Calculated properties

At the r²SCAN level, the (110) surface plane of copper pyrovanadate (Cu<sub>2</sub>V<sub>2</sub>O<sub>7</sub>) (Fdd2) (terminated by 3 O (out of CuVO<sub>4</sub>) over CuVO (out of CuVO<sub>4</sub>) and V, from the bulk band edges) shows an E<sub>vac</sub> − E<sub>CBM</sub> of 6.4 eV. At the HSE06 level, the Mg<sub>3</sub>Ta<sub>2</sub>O<sub>8</sub> (010) surface (C2/c) (terminated by 2 Mg over 2 O, from the bulk band edges) shows an E<sub>vac</sub> − E<sub>CBM</sub> of 1.7 eV. According to HSE06, the (100) surface of Ca2SiO3(OH)2 (Pbca) (ending in H over O, O (out of SiO), Si (out of SiO), Ca, O, OH and O, from the bulk band edges) has an E<sub>vac</sub> − E<sub>CBM</sub> of 0.5 eV. At the r2SCAN+U+rVV10 level, the β-K2SO4-type rubidium tetrachlorocobaltate (001) surface (terminated by Rb over 2 Cl, from the bulk band edges) shows an E<sub>vac</sub> − E<sub>CBM</sub> of 2.6 eV. According to HSE06, the (100) surface of DyPtSb (F-43m) (ending in Pt over DySb, from the bulk band edges) (remark: 4f levels left out) has an E<sub>vac</sub> − E<sub>CBM</sub> of 3.5 eV. According to r2SCAN+U, the Y<sub>3</sub>VO<sub>6</sub> (11-20) surface (R-3) (terminated by O over 2 Y, from the bulk band edges) has an E<sub>vac</sub> − E<sub>CBM</sub> of 2.7 eV. According to r²SCAN, the ordered Mg<sub>0.75</sub>Zn<sub>0.25</sub>O (110) surface (P-43m) (terminated by Mg<sub>2</sub>O<sub>2</sub> over MgZnO<sub>2</sub>, from the bulk band edges) has an E<sub>vac</sub> − E<sub>CBM</sub> of 2.5 eV. At the r²SCAN level, the LaY<sub>3</sub>O<sub>6</sub> (20-1) surface (C2) (terminated by YO<sub>3</sub> over 2 La, from the bulk band edges) shows an E<sub>vac</sub> − E<sub>CBM</sub> of 0.4 eV. At the r²SCAN level, the (0001) surface of Sr3(BO3)P (P63/mmc) (ending in half a plane of P over Sr, from the bulk band edges) shows an E<sub>vac</sub> − E<sub>CBM</sub> of 2.8 eV. At the HSE06 level, the MgBeO<sub>2</sub> (100) surface (Pna2<sub>1</sub>) (terminated by MgO over Be, from the bulk band edges) shows an E<sub>vac</sub> − E<sub>CBM</sub> of 0.3 eV. At the HSE06 level, the Sc<sub>2</sub>Zr<sub>2</sub>O<sub>7</sub> (001) surface (C2/m) (terminated by a half-occupied layer of Sc over 2 O, from the bulk band edges) shows an E<sub>vac</sub> − E<sub>CBM</sub> of 1.4 eV. According to HSE06, the Cr(SO<sub>4</sub>)F (10-1) surface (C2/c) (terminated by O over CrSO<sub>2</sub>F, from the bulk band edges) has an E<sub>vac</sub> − E<sub>CBM</sub> of 4.6 eV. At the r²SCAN level, the ordered Sr<sub>0.5</sub>Ca<sub>1.5</sub>Sn (010) surface (Pmc2<sub>1</sub>) (terminated by Sr over Sn, from the bulk band edges) shows an E<sub>vac</sub> − E<sub>CBM</sub> of 2.0 eV. According to HSE06, CsYP2O7 (010) (P2_1/c) (top layer O, then O, O and O, from the bulk band edges) has an E<sub>vac</sub> − E<sub>CBM</sub> of 1.3 eV. According to HSE06, the HfSe<sub>2</sub>S (100) surface (P2<sub>1</sub>/m) (terminated by Se over S, from the bulk band edges) has an E<sub>vac</sub> − E<sub>CBM</sub> of 4.6 eV. At the r²SCAN level, the (110) surface plane of calcium pyrovanadate (Ca<sub>2</sub>V<sub>2</sub>O<sub>7</sub>) (P-1) (terminated by 2 O over Ca, from the bulk band edges) shows an E<sub>vac</sub> − E<sub>CBM</sub> of 4.2 eV. According to HSE06, the Ba<sub>5</sub>Sb<sub>3</sub>F (001) surface (I4/mcm) (terminated by a half-occupied layer of SbF over 2 Ba, from the bulk band edges) has an E<sub>vac</sub> − E<sub>CBM</sub> of 2.6 eV. At the r²SCAN level, the IrSbS (100) surface (Pca2<sub>1</sub>) (terminated by SbS over Ir, from the bulk band edges) shows an E<sub>vac</sub> − E<sub>CBM</sub> of 4.3 eV. According to r²SCAN, the (100) surface of Li3PO4 (Pnma) (ending in Li2O2 over PO, from the bulk band edges) has an E<sub>vac</sub> − E<sub>CBM</sub> of -0.1 eV. At the r²SCAN level, the ordered Cd<sub>0.125</sub>Zn<sub>0.875</sub>Se (100) surface (F-43m) (terminated by a half-occupied layer of Zn over 4 Se, from the bulk band edges) shows an E<sub>vac</sub> − E<sub>CBM</sub> of 3.9 eV. According to HSE06, the CoGa<sub>2</sub>F<sub>9</sub> (100) surface (C2/m) (terminated by a half-occupied layer of F over Ga, from the bulk band edges) has an E<sub>vac</sub> − E<sub>CBM</sub> of 7.6 eV. At the HSE06 level, the Ag<sub>2</sub>CdSiTe<sub>2</sub>Se<sub>2</sub> (101) surface (Fmm2) (terminated by Se over CdSi, from the bulk band edges) shows an E<sub>vac</sub> − E<sub>CBM</sub> of 5.4 eV. At the r2SCAN+rVV10 level, the AsS<sub>2</sub> (11-1) surface (P2<sub>1</sub>) (terminated by S over AsS and 2 S, from the bulk band edges) shows an E<sub>vac</sub> − E<sub>CBM</sub> of 4.3 eV. At the r2SCAN+rVV10 level, the CdBe<sub>4</sub>Te<sub>5</sub> (001) surface (I-4m2) (terminated by a half-occupied layer of Cd over Te, from the bulk band edges) shows an E<sub>vac</sub> − E<sub>CBM</sub> of 2.1 eV. At the r2SCAN+rVV10 level, the InIrSe<sub>3</sub> (0001) surface (R-3) (terminated by a half-occupied layer of In over 3 Se, from the bulk band edges) shows an E<sub>vac</sub> − E<sub>CBM</sub> of 4.7 eV. At the HSE06 level, the RbMnF<sub>4</sub>·H<sub>2</sub>O (101) surface (C2/c) (terminated by Rb over FH, from the bulk band edges) shows an E<sub>vac</sub> − E<sub>CBM</sub> of 3.2 eV. According to HSE06, the YAgS<sub>2</sub> (100) surface (Pnma) (terminated by S over Ag, from the bulk band edges) has an E<sub>vac</sub> − E<sub>CBM</sub> of 3.9 eV. At the HSE06 level, the (114) surface of EuBi2O4Br (P4/mmm) (ending in BiO2 over EuBr, from the bulk band edges) shows an E<sub>vac</sub> − E<sub>CBM</sub> of 3.8 eV. At the HSE06 level, the BaFeN<sub>2</sub> (110) surface (Cmce) (terminated by BaN over N, from the bulk band edges) shows an E<sub>vac</sub> − E<sub>CBM</sub> of 2.3 eV. According to r²SCAN, the BaSnO<sub>2</sub> (010) surface (P2<sub>1</sub>/c) (terminated by BaSnO over O, from the bulk band edges) has an E<sub>vac</sub> − E<sub>CBM</sub> of 1.8 eV. According to HSE06, the Sr<sub>4</sub>SnO<sub>6</sub> (02-21) surface (R-3c) (terminated by O over Sr<sub>2</sub>O (out of Sr<sub>2</sub>O<sub>2</sub>) and O, from the bulk band edges) has an E<sub>vac</sub> − E<sub>CBM</sub> of 0.8 eV. At the r2SCAN+rVV10 level, the (100) surface of C10H8CoN6O4S2 (P-1) (ending in H over CO (out of CH2O) and H, from the bulk band edges) shows an E<sub>vac</sub> − E<sub>CBM</sub> of 3.6 eV.